Task: estimate the r²SCAN+rVV10 result for thallium hexachloroosmate (Tl2OsCl6) (I4/mmm, no. 139).
Answer: nearest neighbours (Os–Cl) 2.30 Å and nearest neighbours (Tl–Cl) 3.39 Å

Q: What does r2SCAN give for YMg3Cu (I4mm, no. 107)?
A: The absorption of a small sphere in water (400 to 700 nm) is 18 μm²/μm³ and the absorption of a small sphere in water (700 to 1350 nm) is 5.8 μm²/μm³.